First-principles data

We ran r²SCAN on CaPd3Bi2 in C2/m and found that its calculated band gap is 0.00 eV.

When the Re₂TaTi₆ (001) surface in I4/mmm (slab: large) is calculated with r²SCAN, the adsorption energy E_ads of H at the r2SCAN level is -1.088 eV.

When orthorhombic calcium titanate is calculated with r²SCAN+U, scaled to measurement (remark: relaxed in a mixed state, so perhaps too high), the Eem(Mn²⁺) from r²SCAN+U is 2.47 eV.

When orthorhombic lanthanum indate is calculated with r²SCAN+rVV10, the formation energy per atom is -2.87 eV per atom.

We ran r²SCAN on the GaFe₄Mn (101̄) surface in P1̄ and found that its γ_surf is 1.92 J/m^2.

We ran HSE on Si₅₃Sb in F4̄3m and found that its formation energy per atom is 0.02 eV per atom.

When TlAg16Al8B7S32 in I-4 is calculated with B3LYP, the calculated band gap is 2.85 eV.

When In3Se4 in R-3m is calculated with optB86b-vdW, the formation energy per atom is -0.51 eV per atom.

When the (100) surface of PtGeTe in P213 is calculated with r²SCAN (remark: on (100), next to Pt), the r2SCAN E_act for surface dissociation of H₂ (gas-phase initial state) is 0.374 eV and the r2SCAN transition-state energy for H₂ dissociation is 0.37 eV.

When Rh₈Dy₃Sb₄ in Fm3̄m is calculated with r²SCAN (remark: 4f moments left out), the net spin moment is 0.00 μB/atom.

We ran r²SCAN on wurtzite-kesterite copper zinc silicon sulfide and found that its r2SCAN-calculated ε_inf is 6.73.

We ran GGA-PBEsol on RhTa₃ in Pm3̄n and found that its volume per atom is 16.7 A^3/atom.

We ran r²SCAN+U on the hexagonal InFeO₃ (101̄0) surface and found that its E_vac − E_VBM is 5.79 eV.

When Ti₃HfO₈ in P1̄ is calculated with r²SCAN, the density ρ is 6.09 g/cm³, the energy above the convex hull of competing phases is 50 meV per atom and the atomisation energy per atom is 6.99 eV per atom.

When ZnMg₂Se₂S in P2₁ is calculated with r²SCAN+rVV10, the net spin moment is 0.00 μB/atom.

When In24WAs7Te24 in Cm is calculated with r²SCAN+rVV10 (remark: the magnetic order is undecided), the maximum local magnetic moment is 0.66 μ_B, the saturation magnetic polarisation Js is 0.01 T and the min(E_non-FM) − EFM is 0.0 meV per magnetic atom.